First-principles data

When a Tc atom occupying a Si lattice site in quartz (silicon dioxide) in P3_221 (charge +2, spin 1/2, about C2 symmetry, nucleus: O with 2 Si at 1.58 to 1.63 Å, 4.1 Å from the atom with the most spin, mean of 2 alike) is calculated with HSE06, the ¹⁷O isotropic hyperfine coupling constant is -0.87 MHz, the ¹⁷O anisotropic HFCC A_aniso (A∥ = A_iso + 2A_aniso) is -0.88 MHz, the quadrupolar coupling constant χ of oxygen-17 is -5.53 MHz, the asymmetry of the EFG tensor is 0.19, the Voronoi spin population of the atom is 0.004 electrons and the p contribution to the site's PAW-sphere spin magnetisation is 0.003 electrons.